Computed values

- Re atom at an interstitial site inside a suspended 2H-WSe2 monolayer: rev-vdW-DF2 (remark: the same atoms are lower as another defect; its charges may be different centres; such values missed their lab check) transition level above valence band (+2/+1) -0.54 eV, transition level below conduction band (+2/+1) 2.14 eV, transition level relative to the vacuum level (+2/+1) -5.85 eV, transition level above valence band (+1/0) 0.44 eV, transition level below conduction band (+1/0) 1.16 eV, transition level relative to the vacuum level (+1/0) -4.87 eV
- amorphous mixed oxide of indium, gallium and zinc in the atomic proportions 5:1:3, O atom (bonded to 2 Ga and 1 Zn at 1.89 to 2.03 Å), defect-free, quenched sample 5: r2SCAN with semicore states (remark: such values missed their lab check; a learned potential made the glass) quadrupole coupling C_Q of ¹⁷O 3.38 MHz